Calculated properties

InAlTe3 (space group R3m) by r2SCAN+rVV10 → a-axis lattice constant 4.129 Å, c 29.53 Å
ZrSc2Pt3Zn3 (space group Amm2, orthorhombic) by r²SCAN → calculated density 10.28 g/cc, mean NN distance 2.668 Å, a-axis lattice constant 3.547 Å, b-axis length 12.35 Å, c 7.103 Å, average distance d_avg from Sc to the 11 nearest atoms 2.933 Å
Sc2MnTeO8 (space group Cmmm), Nb substituting for Te, 1 in 4 by LDA → total spin magnetic moment of the cell 11 μ_B, maximum local spin moment 2.579 μ_B
SnS2 (space group R-3m, rhombohedral), calcium-on-tin substitution (site 2 of 2), 1 out of 12 by r2SCAN+D3(BJ) (remark: doubtful: the cell, or its vacuum, may be too small for this result) → maximum local spin moment 0.489 μ_B
SrRh2Sn2 (space group Cmme, orthorhombic), bismuth-on-tin substitution (5-fold site), 1 out of 12 by HSE → N(E) within ~0.4 eV of EF 0.468 states/eV per atom
Be2La2O5 (space group C2/c), neutral O vacancy (site 3 of 4), 36-atom cell, from the pure elements by r²SCAN → formation energy E_f 6.98 eV
zincblende BeSe by HSE → calculated maximum gap around the Fermi energy 3.489 eV, calculated HOMO-LUMO gap 3.489 eV; vs lab value: band gap 4.2 eV
BaFe2Se4 (space group I4/m, tetragonal) by WC (remark: not the ground state; doubtful) → N(E) within ~0.2 eV of EF 0.845 states/eV per atom
Nb3W (space group R-3m, rhombohedral), neutral tungsten on the niobium site, calculated in a cell of 32 atoms by OFR2 → N(E) within ~0.4 eV of EF 1.113 states/eV per atom
MgSc3In2 (space group P4/mmm), (110) surface, 5.0 Å film by r²SCAN → mean NN distance 3.014 Å, slab thickness between the outermost nuclei 3.243 Å, separation of the closest pair of atoms 3.005 Å
Ga3PAs2 (space group Cc, monoclinic) by rSCAN (remark: doubtful: it includes the strain energy of another functional's geometry) → ΔHf -0.48 eV per atom
Sr2FeRuO6 (space group Fm-3m, cubic) by HISS → bulk modulus 192 GPa